Simulation summary

Crystal; Space group; Functional; Result
Ga₂Rh₄YZn; P4/mmm; r2SCAN; "NN Rh–Ga separation 2.61 Å; NN Rh–Zn separation 2.61 Å; NN Y–Rh separation 2.76 Å"
LiInMo2O8; C2/c; r2SCAN; "NN Mo–O separation 1.71 Å; NN Li–O separation 2.06 Å; NN In–O separation 2.10 Å"
MgSi2B12; Pnma; r2SCAN; "first-neighbor distance r(B–B) 1.75 Å; NN Si–B separation 1.99 Å; NN Mg–B separation 2.35 Å"
Ba₂O₄Rh; I4/mmm; r2SCAN; "NN Rh–O separation 2.00 Å; NN Ba–O separation 2.69 Å"
Mn4Pd5Cu; Pmmm; r2SCAN; "NN Mn–Pd separation 2.66 Å; NN Pd–Cu separation 2.67 Å"
Hf6Ga2Al; P-62m; r2SCAN; "NN Hf–Al separation 2.74 Å; NN Hf–Ga separation 2.77 Å"
CsNaNpTe₃; P2₁/m; r2SCAN+rVV10; "NN Na–Te separation 2.99 Å; NN Np–Te separation 3.01 Å; NN Cs–Te separation 3.81 Å"
Au₂C₃N₃Sc₈; P3̄m1; r2SCAN; "NN Sc–C separation 2.17 Å; NN Sc–N separation 2.19 Å; NN Sc–Au separation 2.86 Å"
BaCaIrLa₂; P4/mmm; r2SCAN; "NN La–Ir separation 2.84 Å; NN Ca–Ir separation 3.00 Å; NN Ba–Ca separation 4.01 Å"
H₆Li₄Mn; Im3̄m; r2SCAN; "NN Mn–H separation 1.65 Å; NN Li–H separation 2.08 Å"
S₂Se₂Y₃; C2/m; r2SCAN+rVV10; "NN Y–S separation 2.76 Å; NN Y–Se separation 2.81 Å"
Au6Zn5Ga; Cmmm; r2SCAN; "NN Au–Zn separation 2.71 Å; NN Au–Ga separation 2.73 Å"